Simulation summary

P4O6 (P21/m); r2SCAN+rVV10; density: 2.46 g/cm³; energy above competing phases: 191 meV/atom; cohesive energy: 4.75 eV/atom; vs observed: density = 2.135 g/cm³ (monoclinic), cohesive energy = 4393.7 kJ/mol (298 K)